First-principles data

formula & symmetry & system & functional & net spin within the atom's Voronoi cell [electrons] \\
\hline
4H-SiC & P63mc & S on C's site next to vanadium (V, which isn't a vacancy) on Si's site, 4H polytype, charge +1, spin 1, on the quasi-cubic site of C and the quasi-cubic site of Si, about C3v symmetry, nucleus: Si with 4 C at 1.85 to 1.93 Å, 2.71 Å from the atom with the most spin, mean of 3 alike & r²SCAN on HSE06 geometries & 0.018 \\